Calculated properties

amorphous InGaZnO4, O atom (bonded to 1 In and 3 Zn; 3.17 Å from the defect) at interstitial H (charge -1; as H on metal; nearest metals Zn at 1.7 Å, Zn at 1.7 Å, Ga at 2.8 Å, Zn at 3.4 Å and Ga at 3.5 Å) / DFT (r2SCAN) (remark: not checked against measurements; a learned potential made the glass; usually not the lowest form at this charge; includes a lasting rearrangement of the glass; without the cell's charged background, about 0.2 eV higher per unit of positive charge; with the core hole its sign may differ) / initial-state contribution to the O 1s binding energy shift from the average over O atoms in the defect-free film -0.29 eV / defect-induced initial-state shift in the O 1s binding energy of the same atom 0.20 eV